formula & system & theory & remark & activation energy (E_a) relative to the adsorbed reactant state [eV] \\
\hline
the reaction Ru(chd)(CO)2* → Ru(chd)(CO)* + CO* on Ru(10-15) & chd: 1,3-cyclohexadiene & RPBE//rev-vdW-DF2 & the top lies below the separated reactants or products & -0.02 \\
C2H5* dissociation into CH3* and CH2* on Mo(110) & - & r²SCAN+rVV10//rev-vdW-DF2 & the same calculation in rev-vdW-DF2 missed its lab check & 1.35 \\
loss of one F atom from adsorbed Al(CH3)F to the Rh(111) surface, leaving Al(CH3)* and F* & - & r²SCAN+rVV10//rev-vdW-DF2 & the same calculation in rev-vdW-DF2 missed its lab check; the slab's lower magnetic state isn't used & 1.53 \\